Crystal, System, Theory, Remark, Result
amorphous phase of In-Ga-Zn-O with 1:2:1 cation stoichiometry, "O atom (neighbours Ga at 1.93 Å (which has 5 O), Ga at 1.95 Å (4 O), Zn at 1.98 Å (4 O), Zn at 2.16 Å (5 O)), no defects, quench #5, broadening = 1 eV, energy calibrated to expt. ZnO peak", r²SCAN with half a core hole, such values missed their lab check; a learned potential made the glass, O K-edge absorption onset at a cross section of 0.25 Mb 532.64 eV; O K-edge XAS centroid (528–548 eV) 539.18 eV; oxygen K-edge absorption peak energy (1st of 2 peaks) 535.6 eV; photon energy of O K-edge absorption peak 2 of 2 538.2 eV
amorphous In-Ga oxide (In:Ga = 2:1), "O atom (bonded to 1 In and 2 Ga; 3.20 Å from the defect) at an O vacancy holding one H (charge -1; as H on metal; the missing O was bonded to 1 In and 2 Ga; nearest metals In at 1.5 Å, Ga at 2.1 Å, Ga at 2.1 Å, In at 3.2 Å and Ga at 3.4 Å)", LAK on r²SCAN geometries, "such values missed their lab check; a learned potential made the glass; the structure isn't a minimum in HSE06; it may ionize in a larger cell; metals trap two of the electrons, and in HSE06 such forms are almost never as stable as charge +1", ¹⁷O quadrupole coupling C_Q (eQV_zz/h) 5.02 MHz